amorphous indium gallium zinc oxide with an atomic ratio of In:Ga:Zn = 1:3:2, O atom (bonded to 1 In and 2 Ga; 2.97 Å from the defect) at an O vacancy holding one H (charge +1; as H on metal; the missing O was bonded to 2 In and 1 Ga; nearest metals Ga at 1.8 Å, In at 2.1 Å, In at 2.2 Å, Ga at 3.1 Å and Ga at 3.2 Å)
functional: HSE06 on r2SCAN geometries
remark: such values missed their lab check; a learned potential made the glass
quadrupole coupling C_Q of ¹⁷O: 5.93 MHz

gas-phase reaction AsH2(NCO) → AsH + HNCO
functional: transition-state theory on PBE0-D3(BJ)
remark: not checked against measurements; the products need a change of spin
log10 of the high-pressure rate constant in s⁻¹ (200 °C): -9.5
log10 of the high-pressure rate constant in s⁻¹ (300 °C): -5.5
log10 of the high-pressure rate constant in s⁻¹ (400 °C): -2.6